formula; symmetry; case; method; remark; γ_surf [J m⁻²]
orthorhombic PtSi; Pnma; (010) face, 7.2 Å thick layer; optB88-vdW; doubtful: it includes the strain energy of another functional's geometry; 1.6